Simulation summary

We ran PBEsol on BaHfAl in Pmmn and found that its ρ is 6.00 g/cm³ and its N(EF) is 0.93 per eV per atom.
Experimentally, MgSe (phase not stated) has a cohesive energy of 662 kJ/mol, or 3.43 eV per atom (heats of formation). Experimentally, MgSe (rock salt, Fm-3m) has a density of 4.2 g/cm³. We ran r²SCAN on magnesium selenide (MgSe) in P4₂/mmc and found that its ρ is 3.34 g/cm³ and its cohesion energy is 3.35 eV atom⁻¹.
We ran r2SCAN+U on Fe3Mo2O9 in P21 and found that its ρ is 4.92 g/cm³ and its decomposition energy (negative if stable) is 111 meV/atom.
We ran r²SCAN on lanthanum orthovanadate (LaVO₄) in I4₁/a and found that its ρ is 5.22 g/cm³ and its cohesion energy is 6.60 eV atom⁻¹.
In the lab, FeMoO4 (β (MnMoO4 type, monoclinic), C2/m) shows a density of 4.368 g/cm³ (X-ray density). We ran r2SCAN+U on ferrous molybdate (FeMoO₄) in I4₁md and found that its ρ is 5.47 g/cm³ and its decomposition energy (negative if stable) is 30 meV/atom.
We ran r²SCAN on Au₂GeP₂ in I4₁md and found that its ρ is 8.15 g/cm³, its decomposition energy (negative if stable) is 121 meV/atom, its cohesion energy is 3.55 eV atom⁻¹ and its N(EF) is 0.16 per eV per atom.
When Hf3MoAs6 in P21/m is calculated with r2SCAN+rVV10, the ρ is 9.85 g/cm³, the decomposition energy (negative if stable) is 113 meV/atom, the cohesion energy is 5.16 eV atom⁻¹ and the N(EF) is 0.20 per eV per atom.
We ran r²SCAN on NaCuCoSe₂ in P3m1 and found that its ρ is 5.11 g/cm³, its decomposition energy (negative if stable) is 11 meV/atom and its cohesion energy is 3.53 eV atom⁻¹.
We ran r²SCAN on CuPtCr₃Te₄ in P3m1 and found that its ρ is 7.01 g/cm³, its cohesion energy is 3.42 eV atom⁻¹ and its N(EF) is 0.212 per eV per atom.
We ran r2SCAN+rVV10 on InGa₃Te₈Cl₁₂ in R32 and found that its ρ is 3.82 g/cm³, its decomposition energy (negative if stable) is 47 meV/atom and its cohesion energy is 2.86 eV atom⁻¹.
We ran r²SCAN on FePd₇Be₈ in Fd3̄m and found that its ρ is 8.38 g/cm³, its decomposition energy (negative if stable) is 38 meV/atom, its cohesion energy is 4.47 eV atom⁻¹ and its N(EF) is 0.15 per eV per atom.
We ran r2SCAN+rVV10 on Bi₃O₄ in P222 and found that its ρ is 9.25 g/cm³, its decomposition energy (negative if stable) is 109 meV/atom and its cohesion energy is 3.89 eV atom⁻¹.